Calculated properties

Formula	Case	Theory	Normal component of the OSiCl3 kinetic energy after 9.9 fs [eV]	Normal component of the OSiCl3 kinetic energy after 20.25 fs [eV]	Normal component of the OSiCl3 kinetic energy after 32.58 fs [eV]	Normal component of the OSiCl3 kinetic energy after 45.79 fs [eV]	Normal component of the OSiCl3 kinetic energy after 63.01 fs [eV]	Normal component of the OSiCl3 kinetic energy after 82.93 fs [eV]
low-quartz SiO2(0001) slab, 9.7 geminal silanols per nm², after OH → Cl exchange at 9.7 per nm²	recoil ejection of OSiCl3 from the surface, one run with OSiCl3 recoiling as a unit at an initial 21.11 eV along the outward normal, bound to the surface by 1 O–Si bond, its O starting 2.95 Å below the uppermost atom, 1.44 nm² supercell at 0 K	r2SCAN molecular dynamics	19.34	16.62	12.98	9.43	5.21	4.49